Calculated properties

crystal; symmetry; system; experiment; theory; heat of formation [eV/atom]
cubic TaCoRhAl; F-43m; -; -; r2SCAN; -0.65
rhombohedral Sr4Fe3HfO12; R-3; -; -; r²SCAN+U; -2.59
K2Cu(CO3)2; Fdd2; -; -; r2SCAN; -1.61
hexagonal YNi2; P6/mmm; -; -; PBE; -0.39
cubic U2ReH6; Fm-3m; -; -; PBE; -0.11
trigonal Cu2HgHfTe4; P31; -; -; HSEsol; -0.50
monoclinic AgSbI2F6; P2/m; -; -; r2SCAN; -1.77
tetragonal GdAuAl3; P4/mmm; -; -; r2SCAN; -0.60
rhombohedral KCoAsO4; R-3; -; -; r²SCAN+U; -1.70
hexagonal titanium carbide; P63/mmc; spin-paired calculation; TiC (NaCl type, Fm-3m): formation enthalpy = -185 kJ/mol (298 K); r2SCAN; -0.83
MgV4O5; C2/m; -; -; r²SCAN+U; -2.30
trigonal sodium ferrite; P3121; -; NaFeO2 (orthorhombic, Pna21): formation enthalpy = -698.3 kJ/mol (298 K); r²SCAN+U; -1.75
Cs2CrO3; C2/c; -; -; r²SCAN+U; -1.96
monoclinic Pb6Ge4Te5S5; Cm; -; -; PBE; -0.34
BaFeN2; Cmce; -; -; r2SCAN; -0.58
rhombohedral Bi7Te4S3; R3m; -; -; r2SCAN; -0.24